Computed values

Calculations on ordered ZnSe0.5Te0.25S0.25 (Pm, No. 6) (2 + 2 superlattice) with DFT-PBEsol yield an avg. distance from Te to its 4 NNs of 2.561 Å and an avg. distance from S to its 4 NNs of 2.374 Å.